{"compound": "Ge5SnN8", "space_group": "Pm", "method": "PET-OMat-S (machine-learned potential)", "lowest optical phonon at the zone centre (negative if imaginary) [cm⁻¹]": 88.14}